Calculated properties

Ti3NbAl2C2 [P3m1, no. 156], neutral V_{Al} (next to 6 Al, 3 Nb and 3 Ti), 32-atom supercell, elemental reference states; DFT-r2SCAN (remark: doubtful: it includes the strain energy of another functional's geometry); formation energy: 3.30 eV
CoAuSi2 [Pmn2_1, no. 31], neutral Si_{Au}, 32-atom supercell, elemental reference states; PET-OMat-S (machine-learned potential); formation energy: 0.40 eV
ordered In0.5Ga0.5Se0.5Te0.5 [P3m1, no. 156], 2D sheet, 2L; DFT-r2SCAN (remark: doubtful); electron affinity: 4.58 eV
ordered Al0.75In0.25N [Pm-3m, no. 221]; DFT-PBEsol; volume: 9.6 Å³ per atom